AgZnPO4 (I-4)
functional: HSE06
calculated energy band gap: 3.51 eV